Sr2MgGa3Sn4 [C222, #21], Vac_Sn× defect (site 3 of 3), 30-atom cell
functional: HSE06
DOS within ~0.4 eV of EF: 0.345 states/eV per atom

RuCoAl2 [Cmmm, #65]
functional: PBEsol
remark: doubtful: it relaxed to a cell whose proportions differ from the given one's by over 8%
DOS within ~0.4 eV of EF: 0.622 states/eV per atom
shear modulus (VRH average): 118.6 GPa
VRH Young's modulus: 297.9 GPa
elastic stiffness c11: 325.7 GPa
elastic stiffness c12: 132.4 GPa
elastic stiffness c13: 142.9 GPa

Co6HfZr2Si6 [I4/mmm, #139], Bi_Si defect (site 1 of 3), 8.33% Bi
functional: HSE06
DOS within ~0.4 eV of EF: 0.299 states/eV per atom

ScNbFeGe2 [C2/m, #12]
functional: HISS+SOC
remark: doubtful: the average over energy may be far from the value at the Fermi level itself, and can even change the other way
DOS within ~0.4 eV of EF: 0.408 states/eV per atom

Ru3Sn2S2 [R-3m, #166], H_i× defect, 28-atom cell
functional: HSE06
DOS within ~0.4 eV of EF: 0.525 states/eV per atom

Sc4Ru2GaSn [R-3m, #166], Vac_Sc× defect (next to 1 Ga, 4 Ru, 6 Sc and 3 Sn), 32-atom cell
functional: HSEsol
DOS within ~0.4 eV of EF: 0.432 states/eV per atom

IrPt5Pd4Si5 [C2], far pair
functional: AM05
DOS within ~0.4 eV of EF: 0.330 states/eV per atom

4H-Ag [P63/mmc], Zr substituting for Ag (site 1 of 2), 1 in 36
functional: r²SCAN
DOS within ~0.4 eV of EF: 0.317 states/eV per atom